Simulation summary

O vacancy with added H near the interface of SiO2 on the polar faces of 4H-SiC, 0.9 Å into the amorphous SiO2 from interface 1, the Si face (0001) of 4H-SiC against SiO2 | hybrid DFT (HSE06) (remark: one site in one model; not checked against measurements) | binding energy (positive if bound) relative to interstitial H 4.1 Å into the amorphous SiO2 (Fermi level at the VBM of 4H-SiC): 0.30 eV | binding energy (positive if bound) relative to interstitial H 4.1 Å into the amorphous SiO2 (Fermi level at mid-gap of 4H-SiC): 1.00 eV
an O vacancy with added H near the interface of amorphous SiO2 on amorphous InGaZnO4, 5.6 Å into the amorphous SiO2 from interface 1 | hybrid DFT (HSE06) (remark: one site in one model; the passivant doesn't stay bonded at the defect; an unsure charge correction; its depth differs with its charge; not checked against measurements) | binding energy (positive if bound) relative to interstitial H 4.1 Å into the amorphous SiO2, Fermi level at the VBM of amorphous InGaZnO4: 0.78 eV